- SrYO(BO3) [Pnma, #62], 300 K: DFT (r2SCAN) grain-interior phonon thermal conductivity parallel to a at 100 nm grain size 2.2 W/(m K), b-axis lattice thermal conductivity of a single 100 nm grain 3.8 W/(m K), lattice thermal conductivity along the c axis within a single 100 nm grain 2.2 W/(m K)
- SrGa2Se4 [Cccm, #66], 300 K: r2SCAN+rVV10 grain-interior phonon thermal conductivity parallel to a at 100 nm grain size 2.9 W/(m K), b-axis lattice thermal conductivity of a single 100 nm grain 1.5 W/(m K), lattice thermal conductivity along the c axis within a single 100 nm grain 1.3 W/(m K)
- LaGaSe2 [Pm, #6], 600 K: r2SCAN+rVV10 grain-interior phonon thermal conductivity parallel to a at 100 nm grain size 1.4 W/(m K), b-axis lattice thermal conductivity of a single 100 nm grain 1.4 W/(m K), lattice thermal conductivity along the c axis within a single 100 nm grain 1.5 W/(m K)
- MnSi(BO3)2 [R-3, #148], 300 K: r2SCAN+U grain-interior phonon thermal conductivity parallel to a at 100 nm grain size 12 W/(m K), b-axis lattice thermal conductivity of a single 100 nm grain 12 W/(m K), lattice thermal conductivity along the c axis within a single 100 nm grain 5.6 W/(m K)
- Hf2Pt2InBi [I-42d, #122], 300 K: DFT (r2SCAN) grain-interior phonon thermal conductivity parallel to a at 100 nm grain size 4.9 W/(m K), b-axis lattice thermal conductivity of a single 100 nm grain 4.9 W/(m K), lattice thermal conductivity along the c axis within a single 100 nm grain 4.2 W/(m K)
- RbFeS2 [C2/c, #15], 600 K: r2SCAN+rVV10 grain-interior phonon thermal conductivity parallel to a at 100 nm grain size 0.69 W/(m K), b-axis lattice thermal conductivity of a single 100 nm grain 0.41 W/(m K), lattice thermal conductivity along the c axis within a single 100 nm grain 1.9 W/(m K)
- Ba3B2S6 [C2/c, #15], 300 K: r2SCAN+rVV10 grain-interior phonon thermal conductivity parallel to a at 100 nm grain size 1.5 W/(m K), b-axis lattice thermal conductivity of a single 100 nm grain 1.2 W/(m K), lattice thermal conductivity along the c axis within a single 100 nm grain 1.0 W/(m K)
- SiAsS [P-1], at 300 K: r2SCAN+rVV10 grain-interior phonon thermal conductivity parallel to a at 100 nm grain size 4.6 W/(m K), b-axis lattice thermal conductivity of a single 100 nm grain 10 W/(m K), lattice thermal conductivity along the c axis within a single 100 nm grain 2.5 W/(m K)
- trigonal Mg3As2, 300 K: DFT (r2SCAN) grain-interior phonon thermal conductivity parallel to a at 100 nm grain size 1.6 W/(m K), b-axis lattice thermal conductivity of a single 100 nm grain 1.6 W/(m K), lattice thermal conductivity along the c axis within a single 100 nm grain 1.7 W/(m K)
- GaCrSnO6 [P42nm], at 300 K: r2SCAN+U grain-interior phonon thermal conductivity parallel to a at 100 nm grain size 4.8 W/(m K), b-axis lattice thermal conductivity of a single 100 nm grain 4.8 W/(m K), lattice thermal conductivity along the c axis within a single 100 nm grain 4.5 W/(m K)
- SrTa2O6 [P4/mmm], at 300 K: DFT (r2SCAN) grain-interior phonon thermal conductivity parallel to a at 100 nm grain size 7.8 W/(m K), b-axis lattice thermal conductivity of a single 100 nm grain 7.8 W/(m K), lattice thermal conductivity along the c axis within a single 100 nm grain 5.1 W/(m K)
- Ba3YPtRuO9 [C2/m, #12], 300 K: DFT (r2SCAN) grain-interior phonon thermal conductivity parallel to a at 100 nm grain size 1.7 W/(m K), b-axis lattice thermal conductivity of a single 100 nm grain 1.7 W/(m K), lattice thermal conductivity along the c axis within a single 100 nm grain 1.4 W/(m K)
- BaFe2(P2O7)2 [C2/c, #15], 600 K: r2SCAN+U grain-interior phonon thermal conductivity parallel to a at 100 nm grain size 1.3 W/(m K), b-axis lattice thermal conductivity of a single 100 nm grain 0.92 W/(m K), lattice thermal conductivity along the c axis within a single 100 nm grain 1.2 W/(m K)
- Cu4SiP8 [I4_1/a, #88], 300 K: DFT (r2SCAN) grain-interior phonon thermal conductivity parallel to a at 100 nm grain size 0.75 W/(m K), b-axis lattice thermal conductivity of a single 100 nm grain 0.75 W/(m K), lattice thermal conductivity along the c axis within a single 100 nm grain 0.98 W/(m K)
- Mg(HSeO3)2 [P21/c], at 300 K: DFT (r2SCAN) grain-interior phonon thermal conductivity parallel to a at 100 nm grain size 2.8 W/(m K), b-axis lattice thermal conductivity of a single 100 nm grain 1.9 W/(m K), lattice thermal conductivity along the c axis within a single 100 nm grain 2.5 W/(m K)
- Zn2V3O8 [P1, #1], 300 K: r2SCAN+U grain-interior phonon thermal conductivity parallel to a at 100 nm grain size 5.1 W/(m K), b-axis lattice thermal conductivity of a single 100 nm grain 3.8 W/(m K), lattice thermal conductivity along the c axis within a single 100 nm grain 5.2 W/(m K)
- calcite LuBO3 [R-3c, #167], 600 K: DFT (r2SCAN) grain-interior phonon thermal conductivity parallel to a at 100 nm grain size 3.3 W/(m K), b-axis lattice thermal conductivity of a single 100 nm grain 3.3 W/(m K), lattice thermal conductivity along the c axis within a single 100 nm grain 2.9 W/(m K)
- anti-Ruddlesden-Popper Na4OI2, 300 K: DFT (r2SCAN) grain-interior phonon thermal conductivity parallel to a at 100 nm grain size 1.2 W/(m K), b-axis lattice thermal conductivity of a single 100 nm grain 1.2 W/(m K), lattice thermal conductivity along the c axis within a single 100 nm grain 0.61 W/(m K)
- PbBiO(PO4) [P-1, #2], 300 K: DFT (r2SCAN) grain-interior phonon thermal conductivity parallel to a at 100 nm grain size 1.0 W/(m K), b-axis lattice thermal conductivity of a single 100 nm grain 1.1 W/(m K), lattice thermal conductivity along the c axis within a single 100 nm grain 1.3 W/(m K)
- Sr6GaN5 [P6_3/mcm, #193], 300 K: DFT (r2SCAN) grain-interior phonon thermal conductivity parallel to a at 100 nm grain size 2.3 W/(m K), b-axis lattice thermal conductivity of a single 100 nm grain 2.3 W/(m K), lattice thermal conductivity along the c axis within a single 100 nm grain 2.8 W/(m K)
- Ba2GeTe5 [Cm, #8], 300 K: r2SCAN+rVV10 grain-interior phonon thermal conductivity parallel to a at 100 nm grain size 0.31 W/(m K), b-axis lattice thermal conductivity of a single 100 nm grain 0.47 W/(m K), lattice thermal conductivity along the c axis within a single 100 nm grain 0.30 W/(m K)
- CoAl2Cr3S8 [R3m, #160], 300 K: DFT (r2SCAN) grain-interior phonon thermal conductivity parallel to a at 100 nm grain size 6.1 W/(m K), b-axis lattice thermal conductivity of a single 100 nm grain 6.1 W/(m K), lattice thermal conductivity along the c axis within a single 100 nm grain 5.2 W/(m K)
- SrFeRuO6 [P312], at 600 K: r2SCAN+U grain-interior phonon thermal conductivity parallel to a at 100 nm grain size 3.7 W/(m K), b-axis lattice thermal conductivity of a single 100 nm grain 3.7 W/(m K), lattice thermal conductivity along the c axis within a single 100 nm grain 1.7 W/(m K)
- InGaS2 [I4/mcm, #140], 300 K: DFT (r2SCAN) grain-interior phonon thermal conductivity parallel to a at 100 nm grain size 0.60 W/(m K), b-axis lattice thermal conductivity of a single 100 nm grain 0.60 W/(m K), lattice thermal conductivity along the c axis within a single 100 nm grain 4.2 W/(m K)